Computed values

- the reaction Zn(C2H5)2* + MoOF4* → Zn(C2H5)2F* + MoOF3* on Mo(110): RPBE//rev-vdW-DF2 (remark: the barrier may be too low, as DFT didn't follow the whole path) activation barrier with respect to the separately adsorbed reactants 0.61 eV
- reaction Ru(C2H5)Cp(CO)2* + O* → Ru(C2H5)(CO)2* + cyclo[CH(O)CHCHCHCH]* on Ru(10-15): RPBE//rev-vdW-DF2 (remark: the saddle is only one stage's, and another may be higher; DFT didn't follow the whole path; the saddle is mainly another motion than the bond's breaking) activation barrier with respect to the separately adsorbed reactants 2.19 eV